Computed values

With rev-vdW-DF2, we obtain for the reaction Ru(EtCp)2* → Ru(EtCp)* + (EtCp)* on Ru(10-15) a Ru-C distance in the transition state (breaking bond) of 2.56 Å, a magnitude of the transition state's imaginary frequency (rigid slab) of 35 cm-1, a net Bader charge on the adsorbate in the transition state of -0.54 e and a zero-point correction to the forward barrier of 0.00 eV.